First-principles data

| compound | symmetry | system | method | remark | result |
|---|---|---|---|---|---|
| Si | - | C–Al defect pair (C_i–Al_Si), overall spin moment 1 μB when the defect charge is 0, 0 μB when it is -1, metastable arrangement when it is -1 | DD-r²SCAN | such values missed their lab check | Franck–Condon energy EFC in final charge state 0, from the ground-state geometry of initial charge state -1 0.09 eV; Huang–Rhys factor in charge state 0, starting from the geometry of charge state -1 2.8; ħω_eff, charge state q = 0, along the 0/-1 configuration coordinate 32 meV; Franck–Condon energy EFC in final charge state -1, from the ground-state geometry of initial charge state 0 0.09 eV; Huang–Rhys factor in charge state -1, starting from the geometry of charge state 0 2.7; ħω_eff, charge state q = -1, along the 0/-1 configuration coordinate 34 meV |
| alpha-quartz SiO2 | P3221 | vacancy–Sn defect pair (V_Si–Sn_Si), net magnetization 0 μB (q = 0), 1 μB (q = -1) | HISS | a lower electronic state was found; the same atoms are lower as another defect; such values missed their lab check | Franck–Condon energy EFC in final charge state 0, from the ground-state geometry of initial charge state -1 4.25 eV; Franck–Condon energy EFC in final charge state -1, from the ground-state geometry of initial charge state 0 3.46 eV |
| beta-Si3N4 | - | vacancy–C defect pair (V_N–C_Si), 3-fold Si-coordinated N site, mean distance 1.73 Å, total magnetic moment 1 μB for q = +2 and 0 μB for q = +1 | HSE06 | one charge is never the lowest (negative U); from an extrapolated curve; such values missed their lab check | Franck–Condon energy EFC in final charge state +2, from the ground-state geometry of initial charge state +1 1.35 eV; Huang–Rhys factor in charge state +2, starting from the geometry of charge state +1 35 |
| baddeleyite (ZrO2) | - | Ni on the Zr site (Ni_Zr), net magnetization 1 μB (q = +1), 2 μB (q = 0) | DD-r²SCAN | the same atoms are lower as another defect; such values missed their lab check | Franck–Condon energy EFC in final charge state +1, from the ground-state geometry of initial charge state 0 0.96 eV; Huang–Rhys factor in charge state +1, starting from the geometry of charge state 0 18; ħω_eff, charge state q = +1, along the +1/0 configuration coordinate 48 meV; Franck–Condon energy EFC in final charge state 0, from the ground-state geometry of initial charge state +1 1.29 eV; Huang–Rhys factor in charge state 0, starting from the geometry of charge state +1 26; ħω_eff, charge state q = 0, along the +1/0 configuration coordinate 44 meV |
| MgO | - | Tc on the Mg site (Tc_Mg), net magnetization 1 μB (q = 0), 0 μB (q = -1) | r2SCAN | such values missed their lab check | Franck–Condon energy EFC in final charge state 0, from the ground-state geometry of initial charge state -1 1.14 eV; Huang–Rhys factor in charge state 0, starting from the geometry of charge state -1 15; ħω_eff, charge state q = 0, along the 0/-1 configuration coordinate 72 meV; Franck–Condon energy EFC in final charge state -1, from the ground-state geometry of initial charge state 0 1.17 eV; Huang–Rhys factor in charge state -1, starting from the geometry of charge state 0 15; ħω_eff, charge state q = -1, along the 0/-1 configuration coordinate 71 meV |
| zincblende GeSi | F-43m | Pt on the Si site (Pt_Si) | r²SCAN with HSE06 band edges | unreliable, as a larger cell changes the relaxation energy greatly | Franck–Condon relaxation energy on electron trapping by the +1 charge state 0.18 eV |
| alpha-Al2O3 | R-3c | Hf on Al's site next to interstitial H, net spin 1 μB at charge -1 and 0 μB at charge -2, in a metastable form at charge -1 | HISS | such values missed their lab check | Franck–Condon energy EFC in final charge state -1, from the ground-state geometry of initial charge state -2 1.80 eV; Franck–Condon energy EFC in final charge state -2, from the ground-state geometry of initial charge state -1 2.38 eV |
| rhombohedral LaAlO3 | R-3c | Co on Al's site, net spin 3 μB at charge -1 and 2 μB at charge -2 | HISS | such values missed their lab check | Franck–Condon energy EFC in final charge state -1, from the ground-state geometry of initial charge state -2 1.05 eV; Huang–Rhys factor in charge state -1, starting from the geometry of charge state -2 25; ħω_eff, charge state q = -1, along the -1/-2 configuration coordinate 35 meV; Franck–Condon energy EFC in final charge state -2, from the ground-state geometry of initial charge state -1 1.01 eV; Huang–Rhys factor in charge state -2, starting from the geometry of charge state -1 24; ħω_eff, charge state q = -2, along the -1/-2 configuration coordinate 34 meV |
| baddeleyite-type HfO2 | - | vacancy–Ba defect pair (V_O–Ba_Hf), 3-fold Hf-coordinated O site, mean distance 2.08 Å, total magnetic moment 0 μB for q = 0 and 1 μB for q = -1 | HSE06 | from an extrapolated curve; such values missed their lab check | Franck–Condon energy EFC in final charge state -1, from the ground-state geometry of initial charge state 0 1.36 eV; Huang–Rhys factor in charge state -1, starting from the geometry of charge state 0 47 |
| CdTe | - | native Te interstitial (Te_i), net magnetization 0 μB (q = +2), 1 μB (q = +1) | HISS | the same atoms are lower as another defect; such values missed their lab check | Franck–Condon energy EFC in final charge state +1, from the ground-state geometry of initial charge state +2 1.43 eV |
| bixbyite In2O3 | Ia-3 | Ag on the In site (Ag_In), on In bonded to 6 O at 2.18 Å on average, magnetization 1 μB per cell at charge +1 and 0 μB per cell at charge 0, not the lowest-energy form at charge 0 | HSE06 | a lower electronic state was found; such values missed their lab check | Franck–Condon energy EFC in final charge state +1, from the ground-state geometry of initial charge state 0 0.81 eV; Huang–Rhys factor in charge state +1, starting from the geometry of charge state 0 21; ħω_eff, charge state q = +1, along the +1/0 configuration coordinate 34 meV; Franck–Condon energy EFC in final charge state 0, from the ground-state geometry of initial charge state +1 0.91 eV; Huang–Rhys factor in charge state 0, starting from the geometry of charge state +1 26; ħω_eff, charge state q = 0, along the +1/0 configuration coordinate 30 meV |
| 4H-SiC | P63mc | vacancy–Ge defect pair (V_C–Ge_Si), hexagonal Si site plus cubic (k) C site, M(q = +1) = 1 μ_B, M(q = 0) = 0 μ_B | r2SCAN | such values missed their lab check | Franck–Condon energy EFC in final charge state +1, from the ground-state geometry of initial charge state 0 0.64 eV; Huang–Rhys factor in charge state +1, starting from the geometry of charge state 0 17; ħω_eff, charge state q = +1, along the +1/0 configuration coordinate 35 meV; Franck–Condon energy EFC in final charge state 0, from the ground-state geometry of initial charge state +1 0.60 eV; Huang–Rhys factor in charge state 0, starting from the geometry of charge state +1 15; ħω_eff, charge state q = 0, along the +1/0 configuration coordinate 36 meV |
| wurtzite GaN | P63mc | Al on Ga's site next to a vacancy of N, net spin 1 μB at charge +2 and 0 μB at charge +1 | DD-r²SCAN | one charge is never the lowest (negative U); the pair isn't bound at some charges; such values missed their lab check | Franck–Condon energy EFC in final charge state +2, from the ground-state geometry of initial charge state +1 0.87 eV; Huang–Rhys factor in charge state +2, starting from the geometry of charge state +1 33; ħω_eff, charge state q = +2, along the +2/+1 configuration coordinate 23 meV; Franck–Condon energy EFC in final charge state +1, from the ground-state geometry of initial charge state +2 0.98 eV; Huang–Rhys factor in charge state +1, starting from the geometry of charge state +2 33; ħω_eff, charge state q = +1, along the +2/+1 configuration coordinate 26 meV |
| HfSiO4 | I41/amd | Mn on Hf's site, net spin 4 μB at charge -1 and 5 μB at charge -2 | r2SCAN | such values missed their lab check | Franck–Condon energy EFC in final charge state -1, from the ground-state geometry of initial charge state -2 1.07 eV; Huang–Rhys factor in charge state -1, starting from the geometry of charge state -2 27; ħω_eff, charge state q = -1, along the -1/-2 configuration coordinate 33 meV; Franck–Condon energy EFC in final charge state -2, from the ground-state geometry of initial charge state -1 1.25 eV; Huang–Rhys factor in charge state -2, starting from the geometry of charge state -1 33; ħω_eff, charge state q = -2, along the -1/-2 configuration coordinate 32 meV |
| wurtzite AlN | P63mc | Ti on Al's site, net spin 1 μB at charge 0 and 2 μB at charge -1 | DD-r²SCAN | such values missed their lab check | Franck–Condon energy EFC in final charge state 0, from the ground-state geometry of initial charge state -1 0.86 eV; Huang–Rhys factor in charge state 0, starting from the geometry of charge state -1 10; ħω_eff, charge state q = 0, along the 0/-1 configuration coordinate 76 meV; Franck–Condon energy EFC in final charge state -1, from the ground-state geometry of initial charge state 0 0.82 eV; Huang–Rhys factor in charge state -1, starting from the geometry of charge state 0 11; ħω_eff, charge state q = -1, along the 0/-1 configuration coordinate 70 meV |
| wurtzite ZnO | P63mc | C on O's site, net spin 1 μB at charge +3 and 0 μB at charge +2, in a metastable form at charge +3 | HSE06 | one charge is never the lowest (negative U); such values missed their lab check | Franck–Condon energy EFC in final charge state +3, from the ground-state geometry of initial charge state +2 0.96 eV; Huang–Rhys factor in charge state +3, starting from the geometry of charge state +2 63; ħω_eff, charge state q = +3, along the +3/+2 configuration coordinate 13 meV; Franck–Condon energy EFC in final charge state +2, from the ground-state geometry of initial charge state +3 1.01 eV; Huang–Rhys factor in charge state +2, starting from the geometry of charge state +3 53; ħω_eff, charge state q = +2, along the +3/+2 configuration coordinate 16 meV |